First-principles data

Formula; Symmetry; System; Theory; Remark; Result
Ag; Fm-3m; free-standing (110) nanofilm (thickness 3.05 nm), 21 ML thick; r²SCAN; not checked against measurements; "E − E_bulk per atom at 0 K 0.075 eV/atom; surface excess energy based on nominal area at 0 K 1.06 J m-2"
reaction RuCp2* → Ru(cyclo[CCHCHCHCH])(Cp)* + H* on Ru(0001) precovered with 10.1 O per nm²; -; in-plane cell area 1.59 nm²; r2SCAN+rVV10//rev-vdW-DF2; "the same calculation in rev-vdW-DF2 missed its lab check on clean surfaces' barriers; includes a transfer of charge that depends on the cell, and is probably overstated; the barrier may be too low, as DFT didn't follow the whole path; the top lies below the separated reactants or products"; activation energy from the adsorbed reactant -0.04 eV
gas-phase reaction SnCl4 + HCOOH → Sn(HCOO)Cl3 + HCl; -; -; transition-state theory with Eckart tunneling on PW6B95-D3(BJ)//ωB97X-D3(BJ); the same calculation in ωB97M-V missed its lab check on rates; "log10 of the bimolecular rate constant in cm³/(molecule·s) at 100 °C (high-pressure limit) -21.3; log10 of the bimolecular rate constant in cm³/(molecule·s) at 200 °C (high-pressure limit) -19.7; log10 of the bimolecular rate constant in cm³/(molecule·s) at 300 °C (high-pressure limit) -18.7; log10 of the bimolecular rate constant in cm³/(molecule·s) at 400 °C (high-pressure limit) -17.9"
clean Cu(111) surface; -; etch step NF3(g) → F (on 3 Cu) + NF2 (on 1 Cu) (NF3 breaking its N-F bond), surface area of 0.88 nm² per cell; r2SCAN+rVV10; "not checked against measurements; a structure isn't fully relaxed"; "barrier height measured from the adsorbed state 0.29 eV; ETS relative to the separated reactants 0.06 eV; barrier height for the reverse reaction 2.22 eV; effective activation energy Ea,eff (largest uphill climb from any state to a later one) 0.29 eV"
α-cristobalite SiO2(101) surface with 4.9 Cl atoms per nm²; -; reaction Cl* + aniline → NHPh* + HCl, A = 1.63 nm² per cell; rev-vdW-DF2//r2SCAN+rVV10; r2SCAN+rVV10 missed its lab check on barriers; "barrier height measured from the adsorbed state 1.10 eV; apparent activation energy relative to the separated reactants 0.72 eV"
a-InGaZnO4 obtained at a quenching rate of 270 K ps⁻¹; -; "O atom (bonded to 1 In, 1 Ga and 2 Zn; to 1 In, 1 Ga and 1 Zn without the defect; 3.09 Å from the defect) at interstitial H (charge -1; as H on metal; nearest metals Ga at 1.6 Å, Ga at 2.0 Å, In at 2.6 Å, Zn at 3.5 Å and Zn at 3.5 Å)"; HSE06 on r2SCAN geometries; "such values missed their lab check; a learned potential made the glass; usually not the lowest form at this charge"; ¹⁷O NMR quadrupolar coupling parameter C_Q 2.46 MHz
O vacancy near the interface of monoclinic HfO2 with its (001) face on amorphous SiO2; -; d = 3.4 Å from interface 1 into the monoclinic HfO2 layer, site with 3 Hf nearest neighbours; HISS; "one site in one model; shallow levels aren't counted; the defect moves or rebonds away from this site"; "most stable charge state for EF at the valence band maximum of monoclinic HfO2 2 e; stable charge with the Fermi level at the CBM of monoclinic HfO2 -2 e"
dissociative electron capture by gaseous MoO2(NH2)2 to give MoO(NH2)2 + O⁻; -; -; ωB97M-V//ωB97X-D3(BJ); "not checked against measurements; a ground state's spin is unsure"; thermodynamic threshold energy at 0 K 4.98 eV
gaseous CoO⁻; -; quintet, anion of: cobalt monoxide; ωB97M-V//ωB97X-D3(BJ); "the triplet is spin-contaminated, so the true gap may differ much; a ground state's spin is unsure"; Eel(S = 1) − Eel(S = 2) 0.14 eV
Li + Si system (two neutral atoms in free space); -; screened-to-unscreened ratio of the internuclear potential, for the lowest state found; scalar-relativistic r2SCAN; not checked against measurements; "interatomic screening function at 0.6 Å separation 0.0900; interatomic screening function at 0.7 Å separation 0.0636; interatomic screening function at 0.8 Å separation 0.0461; interatomic screening function at 0.9 Å separation 0.0345; interatomic screening function at 1 Å separation 0.0267; interatomic screening function at 1.1 Å separation 0.0210"
reaction 3 Ir(C2H4)2Cp(g) + 10 SiH3Cl(g) → Ir3Si5(s) + 3 CpH(g) + 5 SiCl2(g) + 6 C2H4(g) + 27/2 H2(g); -; -; ωB97M-V with measured sublimation enthalpies and rev-vdW-DF2's formation energy of the solid; this method missed its lab check; change in enthalpy on reaction, ΔH, at 298 K 1.52 eV
bare NiSi(010), in the setting Pnma, whose b is the shortest axis; -; "surface Si atom (bonded to H, 4 Ni and Si; 0.2 Å above the adsorbate-free surface's top heavy atom) beside reacted EtSH (split into C2H5S (on Si) and H (on Si)), coverage 0.89 per nm²"; RPBE ΔSCF on r2SCAN+rVV10 geometries; "its lab check passed, but had no case like this; the thin slab distorts; the surface is metastable, as it has a lower form; other products may be lower"; "Si 2p3/2 core-level binding energy (CLBE, Fermi-level reference, aligned to one measured peak) 99.24 eV; Si 2p3/2 binding energy shift relative to the substrate peak -0.43 eV"
ionizing electron–ReO2(OH) collision in the gas phase that yields the ReO2 cation, a neutral OH fragment and 2 free electrons; -; -; CCSD(T)//ωB97X-D3(BJ); "not checked against measurements; some of this molecule's thresholds have a large triples correction; a ground state's spin is unsure"; thermodynamic threshold energy at 0 K 14.40 eV
amorphous In-Ga-Zn oxide (In:Ga:Zn = 2:1:1); -; "Zn atom (neighbours O at 1.94, 2.01 and 2.03 Å; H at 1.67 Å; nearest metal In at 2.95 Å; 1.67 Å from the defect) at interstitial H (charge -1; as H on metal; nearest metals Zn at 1.7 Å, In at 2.0 Å, Ga at 2.7 Å, In at 3.2 Å and In at 3.3 Å)"; HSE06 on r2SCAN geometries; "such values missed their lab check; a learned potential made the glass; usually not the lowest form at this charge; the sign means little, as η is near 1"; "⁶⁷Zn C_Q -23.1 MHz; electric field gradient asymmetry parameter 0.90"
gaseous ReS3; -; name: rhenium trisulfide; PBE0-D3(BJ)//ωB97X-D3(BJ); not checked against measurements; "vertical ionization energy 9.31 eV; adiabatic ionisation energy 9.17 eV; electron affinity at the fixed neutral geometry 3.14 eV; adiabatic electron affinity (AEA) 3.31 eV; E(neutral) − E(anion) at the anion's equilibrium geometry 3.36 eV"
bare Mo(110) surface; -; ordered monolayer of the amine C12H27N (R-NH2 → RNH2*, R = dodecyl), grafting density 4.09 molecules/nm², 2 per simulation cell; optB88-vdW on rev-vdW-DF2 geometries; not checked against measurements; reaction energy per molecule relative to the uncoated surface and gas-phase molecules (negative = favorable) -2.39 eV
Mn substituting for Si at the Σ11 (113)[1-10] symmetric tilt grain boundary in fluorite CoSi2; -; boundary loaded with 2.13 solute atoms per nm²; r2SCAN + Landauer transport; "this method missed its lab check on pure metals' clean boundaries; what a magnetic solute adds depends strongly on the functional; may not be converged"; "AR_↑ 2.75 fΩ m²; spin-resolved specific resistance (spin down) 3.13 fΩ m²"
4H-SiC; -; Cd substituting for C, site 2b, first coordination shell 4 × Si, average site–Si distance 1.88 Å; HSE06; -; "nearest-neighbor Cd-Si distance (charge state +4) 2.40 Å; cadmium displacement from the lattice site in the +4 charge state 0.13 Å; nearest-neighbor Cd-Si distance (charge state +3) 2.33 Å; cadmium displacement from the lattice site in the +3 charge state 0.15 Å; nearest-neighbor Cd-Si distance (charge state +2) 2.32 Å; cadmium displacement from the lattice site in the +2 charge state 0.11 Å"
monoclinic (P21/c) HfO2 with Sc on 6.25% of the cation sites and F on 3.12% of the anion sites; -; stress-free, one quasi-random Hf30Sc2O62F2 cell; LDA; not checked against measurements; mean high-frequency relative permittivity 4.91
Si42C10O64 model of amorphous silicon oxycarbide containing 9 at.% carbon and no hydrogen; -; one CO2 molecule, in the ring of 9 Si and 9 O forming one cell's limiting constriction, whose centre lies 2.43 Å from the nearest atom of the undistorted network, shortest contact 2.52 Å for C···O; transition-state theory on r2SCAN+rVV10; "not checked against measurements; the glass is a bond-switching model; may hold only below about 10^3 Pa; for the intact gas, which may also react with the glass; uncertain by an order of magnitude or more; a real film may be far more permeable"; log10(P in mol/m/s/Pa) for the given cell, dilute-gas regime, 25 °C -18.8
OH/NH-covered β-Si3N4(0001), with 6.0 OH nm⁻² and 6.0 NH nm⁻²; -; reaction N-H* + HfCl4 → N-HfCl3* + HCl, A = 1.50 nm² per cell; optB88-vdW//r2SCAN+rVV10; "r2SCAN+rVV10 missed its lab check on barriers; a higher saddle may lie on the way; a lower path may exist; includes a surface proton's move; other bonds change too; the slab has a lower form"; barrier height measured from the adsorbed state 2.63 eV
Ti-site-substituted SrTiO3 in the perovskite structure (1 Hf per 4 f.u.); -; P4 phase, (001) film, biaxial strain of -1%; r2SCAN+rVV10; "not checked against measurements; functionals give different space groups; for one orientation of the dopants"; "strain energy relative to the unstrained cell 2.2 meV per formula unit; average biaxial stress (+ tensile, − compressive) -1.4 GPa"
bare (0001) surface of α-Al2O3; -; C atom (bonded to 2 F and C, and to O of the surface) of intact adsorbed hexafluorobutadiene, coverage 0.73 × 10¹⁴ cm⁻²; HSE06 ΔSCF on r2SCAN+rVV10 geometries; its lab check passed, but had no case like this; C 1s core-level binding energy (CLBE, from the surface's pre-adsorption vacuum level, aligned to one measured peak) 296.94 eV
transition state for diffusion of C into the Si-terminated C54-TiSi2(111) surface; -; axes a < b < c, 1.5 C atoms/nm², between its most stable site up to 2.15 Å deep and that 2.15 to 4.3 Å deep; rev-vdW-DF2; the clean surface is partly reconstructed; "lower of the two C vibrational frequencies perpendicular to the path (host atoms fixed) 322 1/cm; frequency ν of the stiffer of the two C vibrations perpendicular to the diffusion path, host held fixed 856 1/cm"
amorphous Al2O3 film with TiN(001) top and bottom electrodes; -; "Al atom (bonded to 3 O at 1.75 to 1.82 Å and 1 N at 1.89 Å; 2.1 Å into the amorphous Al2O3 from the electrode's outer plane) in a stack"; LAK ΔSCF on r2SCAN geometries; "atoms' shifts narrowly missed their lab check; one small model of the interface; the stack has a lower, rebuilt form; the shift's zero is unsure by a few tenths of an eV; the frozen core made Al's shifts 12% off in test molecules"; Al 2p CLS vs. mean BE in a-Al2O3 at 3–5.5 Å from the metal -1.08 eV
ZrO2 (polar orthorhombic, No. 29) doped with La and Ta on 3.12% and 3.12% of the cation sites respectively; -; no applied stress, one quasirandom Zr30LaTaO64 supercell, single-domain homogeneous reversal, Pbcm-mediated, O crossing from one side of the cation planes to the other; PBEsol; "the same calculation in r2SCAN+rVV10 missed its lab check; real films switch at far lower fields"; "intrinsic coercive field from the maximum slope of the switching path, forward 14.7 MV/cm; intrinsic switching field from the maximum slope of the energy path, backward 15.0 MV/cm"
amorphous WO3 slab with a surface OH density of 4.1 per nm², modeling the native oxide on tungsten; -; "reaction O-[C4H13NSi]* + MoO2Cl2 → O-MoOCl2(O[C4H13NSi])* at a full inhibitor layer of bis(dimethylamino)dimethylsilane (bound by SiMe2(NMe2)2 + 2 H* → SiC4H13N* + C2H7N; 2.0 per nm²), less one molecule per cell,, lateral cell area 1.46 nm², under 10 Pa of gas"; transition-state theory on ωB97M-V//r2SCAN+rVV10; "not checked against measurements; one patch of a glass that a learned potential made; with estimated vibrations"; log k (base 10, k in s⁻¹) for the surface reaction from the adsorbed state at 400 °C -0.8
surface reaction CN(ad) → C(ad) + N(ad) on Ir(111) with coadsorbed carbon at 3.9 atoms/nm²; -; in-plane cell area 1.03 nm²; harmonic transition-state theory on RPBE//rev-vdW-DF2; "the barrier may be too high, as the path starts above the reactants' lowest state; the layer rearranges into a higher form than its reference, and a lower one may exist; the search may have missed a lower arrangement of the layer"; "log10 of the forward rate constant in s⁻¹ at 200 °C -14.0; log10 of the forward rate constant in s⁻¹ at 300 °C -9.5; log10 of the forward rate constant in s⁻¹ at 400 °C -6.3; 300 °C reverse rate constant per site at unit coverages, log10(k/s⁻¹) -1.1"
the gas-phase dissociative ionization e⁻ + SnMeCl3 → SnMeCl2⁺ + Cl + 2 e⁻; -; -; PBE0-D3(BJ)//ωB97X-D3(BJ); not checked against measurements; thermodynamic threshold energy at 0 K 11.51 eV
gas-phase dissociation PCl2(OEt)⁻ → PCl2⁻ + OEt; -; -; ωB97M-V//ωB97X-D3(BJ); "not checked against measurements; a structure keeps a stray imaginary mode"; ΔE of dissociation at 0 K 2.91 eV
transition state for diffusion of Cl into the Al-terminated θ-CuAl2(001) surface; -; Cl coverage 1.4 atoms/nm², between the most stable subsurface sites at depths of up to 2.15 Å and 2.15–4.3 Å; rev-vdW-DF2; -; "height h of Cl above the top atoms of the bare surface -2.48 Å; distance between Cl and the closest Al atom 2.27 Å; AIM atomic charge q_Cl -1.12 e"
Ti on Nb's site in amorphous NbN; -; mean over sites; r²SCAN; "not checked against measurements; a learned potential made the glass"; substitution energy with bulk Ti and bulk Nb as reference states -1.03 eV